Calculated properties

Sb4S3 (R-3m) (-2% biaxial strain in the (0001) plane) was studied in LDA (remark: doubtful: it relaxed to a cell whose proportions differ from the given one's by over 8%), where its energy relative to the unstrained structure equals 6.323 meV/atom and its avg. in-plane stress (+ = tension) equals -2.048 GPa.
Fe3Ir (P63/mmc) (under biaxial strain of -1.5% in the (0001) plane) was studied in PBEsol+DMFT, where its maximum PM-phase persistent d-shell moment equals 0.399 Bohr magnetons, its max. instantaneous d moment equals 1.885 Bohr magnetons and its quasiparticle mass enhancement factor m*/m_b equals 1.529.
As4BIn3 (R-3m) (under 6 GPa) was studied in SOGGA, where its theoretical band-gap energy equals 0.0 eV.
Within HSE06, AsCuK4LiP (Cm) is found to have a theoretical band-gap energy of 1.7 eV.